RPBE run on diffusion of the N self-interstitial along the Σ5 (210)[001] symmetric tilt grain boundary in rock-salt TiN (remark: not checked against measurements) finished: segregation energy from the same defect in bulk TiN (negative if bound) = -3.63 eV